First-principles data

Si(110), with one H on each top Si atom, etch step (*Si)(*SiH)SiCl2 + HCl(g) → (*Si)SiCl3 + *SiH2 (HCl breaking the Si-Si chain bond; once the site has reacted with 1 HCl), 1.25 nm² cell / HSE06-D3(BJ)//r²SCAN+rVV10 with a CCSD(T) cluster correction (remark: not checked against measurements) / initial-state adsorption energy Ead (negative for binding) -0.17 eV / ΔE (separated reactants → product) 0.50 eV
α-cristobalite SiO2(101) with 4.9 single silanols per nm², reaction O-H* + SiH2(NHtBu)2 → O-SiH2(NHtBu)* + tBuNH2 (first ligand exchange), 1.63 nm² cell / RPBE//r²SCAN+rVV10 (remark: not checked against measurements) / pre-reaction adsorption energy, negative when bound 0.02 eV / E(separated products) − E(separated reactants) -0.77 eV / energy change from separated reactants to products still adsorbed on the surface -0.53 eV / energy required to desorb the gaseous product -0.24 eV